Simulation summary

Zn-substituted wurtzite Al$_{0.75}$Sc$_{0.25}$N, 6.25% on cation sites, with 2.08% of N sites vacant to compensate, stress-free, one quasi-random Al33Sc12Zn3N47 cell, lowest unconstrained path found for polarization reversal in 48 formula units | LDA (remark: not checked against measurements) | switching barrier 67.6 meV per formula unit